Computed values

r2SCAN+rVV10 predicts that ScCr2Te4 (scandium chromium telluride) (C2/m, monoclinic) has a minimum Cr–Te interatomic distance of 2.72 Å and a minimum Sc–Te interatomic distance of 2.89 Å. r2SCAN meta-GGA gives La2MgCSb (P4/mmm, tetragonal) a minimum Mg–C interatomic distance of 2.20 Å, a minimum La–C interatomic distance of 2.66 Å and a minimum La–Sb interatomic distance of 3.45 Å. r2SCAN meta-GGA gives the Pd-Cu-In compound Pd3Cu2In (Cmmm, orthorhombic) a minimum Pd–Cu interatomic distance of 2.58 Å and a minimum Pd–In interatomic distance of 2.68 Å. r2SCAN+rVV10 predicts that C7H3NO4Pb (P21/c, monoclinic) has a minimum C–H interatomic distance of 1.08 Å, a minimum C–O interatomic distance of 1.24 Å, a minimum C–N interatomic distance of 1.33 Å, a C–C nearest-neighbor distance of 1.39 Å and a minimum Pb–O interatomic distance of 2.39 Å.